HfZr2STe5 in Cm by rev-vdW-DF2 => density of states within about 0.2 eV of the Fermi energy 0.258 states/eV per atom
Cu7S5SeTe in No. 160 by PET-OMat-S (machine-learned potential) => bulk modulus 76 GPa
MoCo4Al5 in No. 123 by HSE06 => bulk modulus 201 GPa
CH4N2Se in P4/nmm by SOGGA11 => conduction-band effective mass 1.06 m_0
ordered Na0.5Li0.5NbS2 in No. 164 by PET-OMat-S (machine-learned potential) (remark: without LO-TO splitting) => highest phonon wavenumber at q = 0 (without LO–TO splitting) 389 1/cm
Mg5NiIn in No. 123 by r2SCAN => heat of formation -0.1 eV per atom
V5CuC2 in No. 71 by PBEsol => density of states within about 0.2 eV of the Fermi energy 0.758 states/eV per atom
Cu2CrSiSe4 in No. 31 by PBEsol => atomic volume 21 Å³ per atom
ScTaO4 in No. 88, 20 GPa by r2SCAN (remark: doubtful) => harmonic average of the effective mass of holes over crystal directions 1.486 m_0
NiIn4 in Im-3m by MS-B86bl (remark: doubtful) => density of states within about 0.2 eV of the Fermi energy 0.532 states/eV per atom
PuB6 in No. 123 by PBEsol => second-order elastic constant C13 18.07 GPa, second-order elastic constant C33 491.2 GPa, second-order elastic constant C44 54.44 GPa, ν_VRH 0.259, polycrystalline longitudinal sound velocity 6.406 km/s, shear sound speed (polycrystalline) 3.652 km/s
Ba2MgSe2F2 in P-4m2 by MS0 (remark: doubtful) => harmonic average of the effective mass of holes over crystal directions 1.275 m_0